With r2SCAN, we obtain for AlCsF6Zn [Imma] a density of 4.34 g/cm³, an energy above competing phases of -39 meV/atom and a cohesive energy of 4.56 eV/atom.

With r2SCAN+U, we obtain for V2O5 [I41] a density of 1.81 g/cm³. As measured, V2O5 (Pmmn) has a density of 3.34 g/cm³.

Calculations on Li2MnSe2 [Pmn21] with r2SCAN+rVV10 yield a density of 3.62 g/cm³, an energy above competing phases of 31 meV/atom and a cohesive energy of 3.62 eV/atom.

Calculations on SrCo3O6 [C2/m] with r2SCAN yield a density of 5.07 g/cm³, an energy above competing phases of -30 meV/atom, a cohesive energy of 5.04 eV/atom and a states at Fermi level of 0.22 per eV per atom.

Calculations on Rb3SbBrCl5 [P1] (no spin) with r2SCAN+rVV10 yield a density of 3.00 g/cm³ and a cohesive energy of 3.07 eV/atom.

With r2SCAN, we obtain for CoNiSi4 [P4/mmm] a density of 5.04 g/cm³, a cohesive energy of 5.10 eV/atom and a states at Fermi level of 0.17 per eV per atom.

Calculations on MnS2Zn [Pmc21] with r2SCAN yield a density of 3.73 g/cm³, an energy above competing phases of 11 meV/atom and a cohesive energy of 3.69 eV/atom.

Calculations on HfMn2Si2 [Pbcm] with r2SCAN yield a density of 8.26 g/cm³, a cohesive energy of 4.97 eV/atom and a states at Fermi level of 0.59 per eV per atom.

Calculations on OsSiTa [Pnma] with r2SCAN yield a density of 14.95 g/cm³, an energy above competing phases of -136 meV/atom, a cohesive energy of 7.52 eV/atom and a states at Fermi level of 0.57 per eV per atom.

Calculations on CsCuBr2 [I-42d] with r2SCAN yield a density of 4.58 g/cm³, an energy above competing phases of 47 meV/atom and a cohesive energy of 2.99 eV/atom.

With r2SCAN, we obtain for FKO2Ti [P4/mmm] a density of 3.76 g/cm³, an energy above competing phases of 111 meV/atom and a cohesive energy of 5.50 eV/atom. Experiment gives FKO2Ti (cubic perovskite, Pm-3m) a density of 3.68 g/cm³ (X-ray density).

Calculations on TlMoCl3 [P21/m] with r2SCAN+U+rVV10 yield a density of 4.92 g/cm³ and an energy above competing phases of 155 meV/atom.

Calculations on B2Ir2Ru [P63/mmc] with r2SCAN yield a density of 15.07 g/cm³, a cohesive energy of 6.81 eV/atom and a states at Fermi level of 0.57 per eV per atom.

Calculations on BaNaSb [P-62m] with r2SCAN+rVV10 yield a density of 4.47 g/cm³, an energy above competing phases of -81 meV/atom and a cohesive energy of 3.12 eV/atom.

Calculations on Cu2IrNa2O6 [C2/m] with r2SCAN yield a density of 6.12 g/cm³ and a cohesive energy of 4.17 eV/atom.

With r2SCAN, we obtain for B2LiMgNi2 [P6222] (nonmagnetic calculation) a density of 4.66 g/cm³, a cohesive energy of 4.42 eV/atom and a states at Fermi level of 0.303 per eV per atom.

With r2SCAN, we obtain for Cu4NaTe3 [P-6m2] a density of 6.19 g/cm³ and an energy above competing phases of 12 meV/atom.

Calculations on Li2GaAlO4 [Pmn21] with r2SCAN yield a density of 3.53 g/cm³, an energy above competing phases of 17 meV/atom and a cohesive energy of 5.19 eV/atom.

With PBE, we obtain for WPt3 [P63/mmc] a density of 20.47 g/cm³, an energy above competing phases of 77 meV/atom, a cohesive energy of 6.47 eV/atom and a states at Fermi level of 0.59 per eV per atom.

Calculations on chalcopyrite CuGaS2 [I-42d] with r2SCAN yield a density of 4.41 g/cm³ and a cohesive energy of 3.87 eV/atom. Measurements on it find a density of 4.35 g/cm³ (gallite, calculated from X-ray cell).

Calculations on Mn2O5V [Cc] with r2SCAN+U yield a density of 4.82 g/cm³ and an energy above competing phases of 69 meV/atom.

With r2SCAN+rVV10, we obtain for Nb3SiTe6 [Pc] a density of 6.77 g/cm³, an energy above competing phases of 1 meV/atom, a cohesive energy of 4.58 eV/atom and a states at Fermi level of 0.36 per eV per atom. Measurements on Nb3SiTe6 (orthorhombic, Pnma) find a density of 6.991 g/cm³ (single crystal, calculated from X-ray cell).

With r2SCAN, we obtain for NH4SnI3 [R3m] a density of 3.43 g/cm³, an energy above competing phases of 32 meV/atom and a cohesive energy of 2.82 eV/atom.

With r2SCAN, we obtain for CuFe2O4 [P4122] a density of 5.44 g/cm³, an energy above competing phases of 32 meV/atom and a cohesive energy of 4.91 eV/atom. When CuFe2O4 (spinel) is measured, the density is 5.35 g/cm³ (X-ray density).